Simulation summary

Hf2Sn2PtSe10 (Cm) / r²SCAN+rVV10 / a 23.35 Å / cell parameter along the b axis 3.772 Å / unit-cell parameter c 8.808 Å / calculated density 6.941 g/cc / average distance from each atom to its closest neighbor 2.618 Å / β (conventional cell) 103.0 deg
Pt3In (C2/m) / r²SCAN / density of states within about 0.4 eV of the Fermi energy 0.589 states/eV per atom
SnGeSi2O8 (P1) / r²SCAN / electron effective mass m* 0.60 m₀
Mn2PtNi3 (P2/m) / r²SCAN / volume 12.5 Å³ per atom
LaLuSc2Se6 (P3m1), neutral vacant Sc site (Va_Sc) (site 2 of 2), supercell size: 30 atoms / r²SCAN / total magnetic moment per cell 2.938 Bohr magnetons / highest spin moment of any atom 0.308 Bohr magnetons
orthorhombic KCsSb$_3$ (Fmmm, orthorhombic), Rb substitutional on K, 1 in 6 / DFT-LDA (remark: doubtful: it includes the strain energy of another functional's geometry) / substitution energy E_sub -0.02 eV
Fe3Co2Pt3Ni4 (Pm), neutral vacant Co site (Va_Co) (next to 4 Fe, 2 Ni and 6 Pt), supercell size: 24 atoms / GGA-PBEsol / density of states within about 0.4 eV of the Fermi energy 0.875 states/eV per atom / DOS spin polarization near E_F -43.57 % / total magnetic moment per cell 29.52 Bohr magnetons / highest spin moment of any atom 2.986 Bohr magnetons
Ge3Te4 (C2/m), (010) surface, 9.9 Å film / GAM / density of states within about 0.2 eV of the Fermi energy 0.277 states/eV per atom
ScPt2In (P4/mmm) / r²SCAN+SOC / E_f -0.95 eV per atom
ThPo2Br2 (1 1 0) surface (C2/m), 11.8-Å-thick slab / GGA-PBEsol / average distance from each atom to its closest neighbor 2.934 Å / distance between the top and bottom atomic planes of the slab 12.45 Å / smallest interatomic separation 2.709 Å
CsRbPdSe2 (C2/m) / GGA-PBEsol / volume 30.0 Å³ per atom
NbCo2 (10-10) surface (P63/mmc), 4.1-Å-thick slab / GGA-PBEsol / surface energy γ 2.94 J/m2
xieite (ferrous chromite), neutral vacant Fe site (Va_Fe), 42-atom supercell, referenced to the pure elements / r²SCAN / energy of formation -0.54 eV
BaZrWN4 (P21/m), (100) surface, 10.9 Å film / r²SCAN / electron affinity 3.08 eV
MgPt9Al2 (P4/mmm), Si substituting for Al, 1 in 8 / r²SCAN+SOC / density of states within about 0.4 eV of the Fermi energy 0.611 states/eV per atom
TiTa2Ge3Si3 (0 0 1) surface (C2), 20.0-Å-thick slab / DFT-LDA / vacuum work function 4.48 eV
Al2O3 (aluminium oxide) (P63/mmc), (10-10) slab, 5.2-Å-thick slab / GGA-PBEsol / electron affinity 3.50 eV [experiment: Al2O3 (phase not stated): electron affinity 1.92 eV]
Ta3Nb2C2N3 (P3m1) / GGA-PBEsol / density of states within about 0.4 eV of the Fermi energy 0.442 states/eV per atom
Rh3Co13 (P-6m2) / r²SCAN+rVV10 / density of states within about 0.4 eV of the Fermi energy 0.801 states/eV per atom / DOS spin polarization near E_F -64.61 % / highest spin moment of any atom 2.061 Bohr magnetons
Sc3Cu4Si2 (10-10) surface (P-62m), 21.9-Å-thick slab / WC / density of states within about 0.2 eV of the Fermi energy 0.554 states/eV per atom
WCr5 (1 1 0) surface (C2/m), 11.0-Å-thick slab / r²SCAN / density of states within about 0.2 eV of the Fermi energy 0.881 states/eV per atom
Ag2HgGeSOTe2 (P1) / DFT-LDA / calculated electronic band gap 0.00 eV
K2B2S7 (P-1), Sr incorporated on the K sublattice (Sr_K), 1/8 substitution / r²SCAN / total magnetic moment per cell 1 Bohr magnetons / highest spin moment of any atom 0.245 Bohr magnetons
LiCu3MnS4 (P-43m), neutral Cu-on-Mn antisite (Cu_Mn), supercell size: 36 atoms / OFR2 (remark: doubtful: the average over energy may be far from the value at the Fermi level itself, and can even change the other way) / density of states within about 0.4 eV of the Fermi energy 0.552 states/eV per atom / DOS spin polarization near E_F 45.29 %